DFT results

Within AM05, a substitutional Bi impurity at the Sc site (site 1 of 3) in rhombohedral Y3Sc5S8 (R-3m, no. 166) (1-in-10 replacement) is found to have a density of states within about 0.4 eV of the Fermi level of 0.453 states/eV per atom.